| Formula | Symmetry | System | Theory | Remark | Result |
|---|---|---|---|---|---|
| CrB-type YGe | Cmcm | - | PBEsol | - | D(E) averaged from about 0.2 eV below to about 0.2 eV above EF 0.501 states/eV per atom; avg. Fermi velocity vF 4.732 10⁵ m/s; GH 58.98 GPa; polycrystalline Young's modulus (Hill) 144.3 GPa; VRH Poisson's ratio 0.224; polycrystalline longitudinal elastic wave velocity vl 5.215 km s⁻¹ |
| SrNiF4 | Cmcm | - | PBEsol | - | ΔHf -2.7 eV atom⁻¹ |
| Al₃Ga₄N₄P₃ | Imm2 | - | OFR2 | doubtful: it includes the strain energy of another functional's geometry | ΔHf -0.6 eV atom⁻¹ |
| InSbSeTe₂ | R3m | - | r2SCAN+D3(BJ) | - | hole conductivity effective mass (directional harmonic mean) 0.347 m_0; median of the optical transition energies 2.456 eV |
| Ba₄O₁₀Zr₃ | I4/mmm | at a pressure of 8 GPa | r2SCAN | - | lattice parameter a 4.137 Å; c-axis length 29.71 Å; mass per unit volume 6.419 g cm⁻³; average nearest-neighbor distance 2.226 Å; minimum first-shell distance around Zr 2.069 Å; d_max from Zr to its first coordination shell 2.095 Å |
| calcium squarate | I4₁/amd | +1.6% [100] uniaxial strain | PBEsol+D3(BJ) | - | calculated direct band gap 3.991 eV |
| FeMg₂O₄ | Cmmm | uud state | LDA | - | calculated band gap 0.0 eV |
| GeS₄Te | P2/m | keeping the SnTeS₄ lattice | r2SCAN+rVV10 | doubtful: the gap is so narrow that the bands may be crossed or inverted | calculated direct band gap 0.564 eV |